{"compound": "rock-salt PbTe", "space_group": "No. 225", "method": "DFT (PBEsol)", "K0 [GPa]": 45, "measured": "bulk modulus = 38.9 GPa (6-coordinated)"}
{"compound": "rhombohedral In3Ga2P4As", "space_group": "No. 160", "method": "DFT (PBE)", "K0 [GPa]": 61}
{"compound": "orthorhombic Ga3Al2AsSb4", "space_group": "No. 44", "method": "PBEsol+D3", "K0 [GPa]": 58}
{"compound": "tetragonal BaLiAgGeSe4", "space_group": "No. 82", "method": "r²SCAN+D3(BJ)-ATM", "K0 [GPa]": 40}
{"compound": "Li3NbTe3S", "space_group": "R3m", "method": "DFT (PBEsol)", "K0 [GPa]": 9}
{"compound": "trigonal In6Ga2Se5S3", "space_group": "No. 156", "method": "MACE-MPA-0+D3(BJ) (machine-learned potential)", "K0 [GPa]": 30}
{"compound": "orthorhombic InGa2Sb3", "space_group": "No. 44", "method": "PET-MAD-S 1.6 (machine-learned potential)", "K0 [GPa]": 45}
{"compound": "cubic CaLa", "space_group": "No. 221", "method": "r2SCAN meta-GGA", "K0 [GPa]": 23}